Calculations on an O atom (bonded to 2 In and 2 Zn at 2.00 to 2.25 Å) in a-InGaZnO4 cooled at a rate of 3 × 10¹² K/s (defect-free, quenched sample 4) with LAK on r2SCAN geometries (remark: such values missed their lab check; a learned potential made the glass) yield a ¹⁷O quadrupole coupling constant (C_Q) of 1.71 MHz.